DFT results

## Li-Cu-Sn compound Li2CuSn2, (001) slab, ~10 Å thick, outermost Li replaced by In
HISS results
remark: doubtful
DOS near E_F (about ±0.2 eV): 0.367 states/eV per atom

## CrMn2Si (chromium manganese silicide) in P4/mmm
MVS results
DOS near E_F (about ±0.2 eV): 0.679 states/eV per atom
mean carrier speed at the Fermi energy: 2.579 10⁵ m/s

## PoSe3 in Im-3m, (001) surface, 8.8 Å film
HSE12s results
DOS near E_F (about ±0.2 eV): 0.549 states/eV per atom

## Y-Rh-Ga compound YRhGa in Pnma, (0 1 0) surface, 4.3 Å thick film
PBEsol results
remark: doubtful
DOS near E_F (about ±0.2 eV): 0.874 states/eV per atom

## BaPdSbO6 in P312, (11-20) surface, 7.9 Å film
HSE06 results
DOS near E_F (about ±0.2 eV): 0.400 states/eV per atom

## Mg3IrGa3Ge2 in P-62m
r²SCAN+rVV10 results
DOS near E_F (about ±0.2 eV): 0.364 states/eV per atom

## Fe-Ir compound Fe7Ir in I4/mmm, (1 0 0) surface, 10.1 Å thick film
r²SCAN+rVV10 results
DOS near E_F (about ±0.2 eV): 0.693 states/eV per atom
spin polarisation in the vicinity of the Fermi level: -60.69 %
maximum local spin moment: 3.107 Bohr magnetons

## HfTa4C5 (hafnium tantalum carbide) in I4/mmm, (0 0 1) surface, 11.2 Å thick film
r2SCAN results
DOS near E_F (about ±0.2 eV): 0.424 states/eV per atom

## Ni2B in Fm-3m, (111) surface, 8.3 Å film
r2SCAN results
DOS near E_F (about ±0.2 eV): 0.367 states/eV per atom

## Sc-Ti-Co compound ScTiCo2, (110) slab, ~8 Å thick, outermost Sc replaced by Y
PBEsol results
DOS near E_F (about ±0.2 eV): 0.749 states/eV per atom
spin polarisation in the vicinity of the Fermi level: 0.23 %
maximum local spin moment: 0.059 Bohr magnetons

## Fe3Al5 in P4/mmm
PBEsol results
DOS near E_F (about ±0.2 eV): 0.653 states/eV per atom
arithmetic mean of the Voigt and Reuss shear moduli: 108.2 GPa
E_VRH: 265.5 GPa
C11: 288.4 GPa
C12: 113.5 GPa
C13: 112.3 GPa

## Ba-Ca-Zn compound BaCaZn in C2/m, (0 1 0) surface, 8.9 Å thick film
HSEsol results
DOS near E_F (about ±0.2 eV): 0.819 states/eV per atom